Calculated properties

With PBEsol, we obtain for a neutral gallium vacancy (V<sub>Ga</sub>) in B20 PtGa (Ga-rich) an E<sub>f</sub> of 2.2 eV.